Simulation summary

RuNdBa₂O₆ (space group Fm-3m, no. 225)
functional: SOGGA11
remark: doubtful
volume: 15 Å3/atom

TlHF₂ (space group P6₃/mmc, no. 194)
functional: DFT-PBEsol
lowest q = 0 optical phonon frequency ν_opt (minus sign if imaginary): 12.91 cm^-1
mean electronic dielectric constant ε∞: 2.470
long-wavelength refractive index n∞ averaged over polarisation directions: 1.572
birefringence (ne − no): -0.025